compound & space group & case & functional & result \\
\hline
Ti4PdPt3Sn4 & P-43m & - & AM05 & calculated energy gap 0.7 eV \\
WMoSe4 & Pmma & sheet, 2 layers & optB88-vdW & E$_{vac}$ − E$_{VBM}$ 5.2 eV \\
MgZnO2 & P3m1 & neutral O vacancy (next to 4 Mg), 32-atom cell, from the pure elements & DFT-PBEsol & energy of formation 6.2 eV \\
YRu$_2$P$_2$ & I4/mmm & - & DFT-PBEsol & density of states within about 0.2 eV of the Fermi energy 0.367 states/eV per atom \\
NiCuSi & F$\bar{4}$3m & neutral silicon-site vacancy, 24-atom supercell & DFT (r2SCAN) & density of states within about 0.4 eV of the Fermi energy 0.515 states/eV per atom \\
(11$\bar{2}$0) In$_3$Al$_2$P$_3$As$_2$ surface & R3m & thickness t = 8.3 Å & DFT-PBE & E$_{vac}$ − E$_{VBM}$ 5.3 eV \\
CsCdIBr$_2$ & P4/mmm & - & DFT-PBEsol & highest zone-center phonon frequency of the computed cell 161.2 1/cm \\
(11$\bar{2}$0) AlBNSb surface & P3m1 & thickness t = 5.1 Å & vdW-DF-cx & E$_{vac}$ − E$_{VBM}$ 4.6 eV \\
CuAlTi$_2$O$_6$ & R3 & neutral interstitial lithium atom, 40-atom supercell & DFT-PBEsol & maximum atomic displacement in the host lattice 0.384 angstrom \\
CaCuP & P63/mmc & (11-20) surface, 8.0 Å film & DFT (r2SCAN) & specific surface energy 1.2 J/m² \\
(100) TlGaSeTe surface & P4/mbm & thickness t = 4.2 Å & PW91 & EA 4.4 eV \\
Sb$_2$Se$_2$Te & R$\bar{3}$m & - & r2SCAN+D3(BJ) & calculated energy gap 0.5 eV \\